Computed values

crystal; space group; system; theory; remark; result
wurtzite ZnO; P63mc; Te on O's site, net spin 1 μB at charge +1 and 0 μB at charge 0; r²SCAN; "from an extrapolated curve; such barriers missed their lab check, and real ones can be far lower"; "Eb (Marcus), electron capture, q = +1 0.21 eV; ΔEb for h⁺ capture (Marcus), initial charge state 0 0.04 eV"
short-circuited TiN(111)/HfO2(001)/TiN(111) capacitor with a polar Pca2_1 film and Ti-terminated electrodes; -; 8 cation planes thick, rock-salt TiN strained to fit the film, abrupt single-domain model, polarization counted from cubic fluorite, with 1/2 O added for each outermost cation at its top interface; LDA on r2SCAN+rVV10 geometries; not checked against measurements; "average electron barrier of the two contacts, poled up minus poled down -0.15 eV; ΔE (Pup state minus P_down state) -0.06 J/m2"